## BaMg(O2)2 (P4/mmm)
rev-vdW-DF2 results
enthalpy of formation: -1.7 eV per atom

## Y2O2(CO3) (Cmcm)
r2SCAN results
enthalpy of formation: -3.1 eV per atom

## Ba2RhCd (P21/m)
r2SCAN results
enthalpy of formation: -0.3 eV per atom

## Zr4Mo3Re3Tc2 (P-6m2)
r2SCAN results
enthalpy of formation: -0.3 eV per atom